Simulation summary

When the (001) surface plane of α-ZrSi (film thickness 7.9 Å) is calculated with LDA (remark: doubtful: it includes the strain energy of another functional's geometry), the specific surface energy is 2.61 J/m2. We ran PBEsol on the (110) surface of TiMg (Pm-3m) (11.8 Å film) and found that its specific surface energy is 1.41 J/m2. We ran optB88-vdW on the (001) surface of PdAs2 (Pa-3) (6.0 Å film) (remark: doubtful: it includes the strain energy of another functional's geometry) and found that its specific surface energy is 0.92 J/m2. We ran PET-OMAD-S (machine-learned potential) on the (010) surface of HfTiN (Cmmm) (11.3 Å film) and found that its specific surface energy is 2.42 J/m2. When the (11-20) surface of RuCo3Ni2 (P3m1) (7.6 Å film) is calculated with vdW-DF2 (remark: doubtful: it includes the strain energy of another functional's geometry), the specific surface energy is 2.10 J/m2. When the (001) surface plane of rocksalt BaO (Fm-3m) (film thickness 8.4 Å) is calculated with SevenNet-0 (machine-learned potential), the specific surface energy is 0.32 J/m2. We ran LDA on the (110) surface plane of GaSb (film thickness 8.6 Å) and found that its specific surface energy is 0.66 J/m2. We ran LDA on the (100) surface plane of tetragonal In5N2P2As (I-4m2) (film thickness 5.9 Å) (remark: doubtful: it includes the strain energy of another functional's geometry) and found that its specific surface energy is 0.87 J/m2. When the (110) surface plane of AlAs (film thickness 4.1 Å) is calculated with PBEsol+D3 (remark: doubtful: it includes the strain energy of another functional's geometry), the specific surface energy is 0.83 J/m2. We ran PET-MAD-S 1.6 (machine-learned potential) on the (010) surface plane of orthorhombic CuSe2 (Pnnm) (film thickness 12.5 Å) and found that its specific surface energy is 0.25 J/m2. When the (11-20) surface plane of ilmenite SnCdO3 (film thickness 5.5 Å) is calculated with revPBE (remark: doubtful: it includes the strain energy of another functional's geometry), the specific surface energy is 0.84 J/m2. When the (0001) surface plane of beta-Ge3N4 (film thickness 7.7 Å) is calculated with MACE-MPA-0 (machine-learned potential), the specific surface energy is 1.77 J/m2. We ran LDA on the (010) surface plane of monoclinic AlGa4InN6 (Cm) (film thickness 14.7 Å) (remark: doubtful: it includes the strain energy of another functional's geometry) and found that its specific surface energy is 1.99 J/m2. We ran SevenNet-0 (machine-learned potential) on the (110) surface plane of cubic TiSi (Fm-3m) (film thickness 3.6 Å) and found that its specific surface energy is 1.63 J/m2. When the (001) surface plane of monoclinic AgAu6 (C2/m) (film thickness 19.1 Å) is calculated with PBEsol, the specific surface energy is 1.21 J/m2. When the (110) surface of MnZnS2 (P4/mmm) (9.8 Å film) is calculated with LDA, the specific surface energy is 0.55 J/m2.